Within r2SCAN, RhMnAs₂ in No. 164 (remark: metallic, and in good metals electrons carry most of the heat) is found to have a ratio of bulk to shear moduli (K/G) of 2.29, a longitudinal speed of sound of 4.79 km/s, a transverse sound velocity of 2.51 km/s, an average sound velocity of 2.81 km/s, a θ_Debye of 325 K and a κ_min of 0.82 W/m·K.